First-principles data

Compound; Symmetry; Case; experimental value; Functional; Calculated energy band gap [eV]
GePb3C3Sn; R3m; -; -; DFT (r2SCAN); 0.0
BeMg3STe3; R3m; -; -; DFT (LDA); 1.8
zinc-blende SiGe; F-43m; -; Si0.5Ge0.5 (alloy, amorphous): optical gap = 1.43 eV (film, hydrogenated a-Si,Ge:H, about 50 at.% Ge, magnetron sputtered, Tauc plot); DFT (LDA); 0.4
Ba2CaTa2O8; R-3m; -; -; hybrid DFT (HSE06); 5.8
CdZn5S3Te3; P3m1; on the lattice of MgZn5S3Te3; -; DFT (r2SCAN); 0.2
LiGaSeS; I212121; -; -; QSGW; 4.7
ScMo5; C2/m; at 12 GPa; -; hybrid DFT (HSE06); 0.0
V2MoZn; P4/nmm; -; -; DFT (LDA); 0.0